compound	case	functional	remark	copper 2p3/2 electron binding energy below the Fermi level after calibration against a single experimental peak [eV]	Cu 2p3/2 chemical shift referenced to the substrate's own Cu 2p3/2 line [eV]
clean Cu(111)	surface Cu atom (bonded to 9 Cu, and to Ge of the adsorbate; 0.1 Å below the adsorbate-free surface's top heavy atom) beside intact adsorbed GeF4, adsorption density 1.14 nm⁻²	RPBE ΔSCF on r²SCAN+rVV10 geometries	its lab check passed, but had no case like this; at best metastable, as a reacted form is lower	932.99	0.18